Calculations on Ba3VO5 (P4/ncc) with r²SCAN+U yield a volume per atom of 17.6 A^3/atom.
With r2SCAN, we obtain for a (10-11)-oriented surface of hexagonal Al2Fe3Th (#191) an E_vac − E_F of 3.95 eV.
With PBEsol, we obtain for epsilon-copper(I) antimonide (#59) a bulk modulus of 108 GPa.
With r2SCAN, we obtain for a neutral V_{Al} center in monoclinic ordered Ga0.25Al0.75N (#6) (Al-rich conditions) an E_f of 9.49 eV.
Calculations on orthorhombic NiRh2Sr2 (#64) with r2SCAN yield a plasma frequency along the a axis of 4.60 eV, a Drude plasma frequency for E ∥ b of 0.36 eV and an unscreened plasma frequency along c of 3.01 eV.
Calculations on trigonal BaO6Pt2 (#162) with r²SCAN+rVV10 yield a bulk modulus of 100 GPa.
Calculations on orthorhombic MgGeN2 (Pna21) with PBEsol yield a bulk modulus of 154 GPa.
Calculations on tetragonal BiIn2Se (#141) with r²SCAN+rVV10 yield a Wulff shape elongation of 1, a Wulff shape flatness of 1.1, a percentage of total facet area from the dominant form in the equilibrium morphology of 26 %, a Wulff-shape surface energy Σγ_hkl A_hkl/ΣA_hkl of 0.486 J m-2, a formation energy of a 5 nm nanoparticle of -0.197 eV per atom and a Wulff crystal sphericity of 0.94.
Calculations on a (021)-oriented surface of monoclinic As4S4 (arsenic monosulfide) (#15) with r²SCAN+rVV10 yield a surface formation energy of 0.18 J m-2.
Calculations on monoclinic CdCu2GeSe3Te (#8) with HSE06 yield a calculated bandgap of 0.79 eV.
With r2SCAN, we obtain for orthorhombic MoNiTi3 (#63) a shear modulus μ of 72 GPa and an elastic modulus of 187 GPa.
Calculations on Mg3WN4 (Pmn21) with HSE06 yield a calculated minimum vertical gap between the valence and conduction bands of 5.02 eV, a calculated electronic band gap E_g with SOC included of 4.83 eV, a density ρ of 5.07 g/cm³ and an energy relative to the most stable decomposition products of -106 meV atom⁻¹.
Calculations on triclinic BiMnO5V (#2) with r2SCAN yield a volume per atom of 14.0 A^3/atom.
With r²SCAN+rVV10, we obtain for tetragonal AgAsIn2Te2 (#119) a density ρ of 5.84 g/cm³, an energy relative to the most stable decomposition products of 10 meV atom⁻¹ and an E_coh per atom of 3.07 eV per atom.
Calculations on monoclinic C3La2N6 (#15) with DD-r²SCANH with spin-orbit coupling yield a difference between the lowest direct and fundamental band gaps (E_dir − E_g) in DD-r2SCANH of 0.14 eV.
With the study of a defect (r²SCAN+rVV10, against HSE06's band edges, with one trapped carrier's self-interaction removed), we obtain for a Li_{Mg} center in cubic ordered Mg0.75Zn0.25Te (#215) an energy of formation of the defect with the Fermi energy at the gap centre, in the growth limit that favours it of 0.17 eV.
With r2SCAN, we obtain for tetragonal CuRh2Ti (#123) a shear modulus μ of 89 GPa and an elastic modulus of 235 GPa.
Calculations on tetragonal ordered SrGe0.5Si0.5As2 (#82) with r²SCAN+rVV10 yield a shear modulus μ of 17 GPa and an elastic modulus of 46 GPa.
Calculations on Mg7Fe(O2)8 (R-3) with r2SCAN (remark: the magnetic order is undecided) yield a largest site-resolved magnetic moment of 3.42 μ_B, a magnetization of 0.20 T and an energy change from FM to the most stable non-FM ordering of 0.0 meV per magnetic atom.
Calculations on monoclinic Al2Mg3N4 (#15) with TASK yield a calculated E_g^dir − E_g (TASK) of 0.00 eV.
With r2SCAN, we obtain for the (101) surface of MgInGaTe4 (I-4) (remark: may be polar) a surface formation energy of 0.37 J m-2.
With vdW-DF-cx, we obtain for monoclinic SbPO4 (antimony orthophosphate) (#11) a density ρ of 4.46 g/cm³ and an energy relative to the most stable decomposition products of -68 meV atom⁻¹. Measurements on it find a density of 4.45 g/cm³ (X-ray density).
Calculations on hexagonal Ga3Hf5 (#193) with r2SCAN yield an average formation energy E_f for a vacancy set of 2.52 eV.
With a learned potential, on slabs that it relaxed and DFT didn't, we obtain for tetragonal Pt8V (#139) (face: (0 0 1)) a Wulff-averaged surface energy from slabs optimized by a machine learning interatomic potential without DFT relaxation of 2.44 J m-2, an area fraction of the dominant facet family in the Wulff shape (MLIP-relaxed slabs, no DFT relaxation) of 56 %, a flatness of the Wulff polyhedron based on surface slabs relaxed only with a machine-learned force field of 1, a Wulff shape elongation (MLIP-relaxed slabs, no DFT relaxation) of 1.08, a sphericity of the equilibrium crystal shape from slabs relaxed with a machine-learning potential rather than DFT of 0.94 and an area fraction of {001} facets in the Wulff shape (MLIP-relaxed slabs, no DFT relaxation) of 3.3 %.
With r²SCANh, we obtain for monoclinic Al15MnO32Zn8 (#12) a ΔH_f of -2.87 eV per atom.
Calculations on Cu4TiTe4 (R3m) with HSE06 yield a calculated bandgap of 0.24 eV.
Calculations on rhombohedral Co5MgTi4 (#166) with r²SCAN+rVV10 yield a largest site-resolved magnetic moment of 1.32 μ_B, a magnetization of 0.27 T, a magnitude of the spin polarization at the Fermi level of 91 % and an energy change from FM to the most stable non-FM ordering of 57 meV per magnetic atom.
With r2SCAN, we obtain for a (110)-oriented surface of cubic Ga4Mn (#229) (remark: on (110), O next to Ga, H to Ga and Mn) an activation barrier E_a for H2O(ads) dissociation calculated with the r2SCAN functional of 0.82 eV, a DFT-r2SCAN reaction barrier for H2O dissociation starting from the free molecule and clean surface of 0.47 eV and a DFT-r2SCAN transition-state energy for bond cleavage in H2O of 0.47 eV.
Calculations on Rb3NbSe4 (Pnma) with HSE06 yield a calculated bandgap of 2.79 eV.
Calculations on the (010) surface of LiGaO2 (Pna21) with HSE06, as a correction to r²SCAN+rVV10 yield a HSE06 ionisation potential (IP) of 7.95 eV and a HSE06 electron affinity of the most stable surface of 2.83 eV.
With r2SCAN, we obtain for a Be_{i} center in orthorhombic N4ZnZr6 (#63) (remark: with one N atom pushed out of its site) a partial atomic volume of a single added Be atom of 9.8 Å^3.
Calculations on a (0001)-oriented surface of rhombohedral N2Zr3 (#166) with r2SCAN (remark: on (0001), next to Zr) yield a r2SCAN energy of H2O fragments coadsorbed on neighboring sites of -4.03 eV.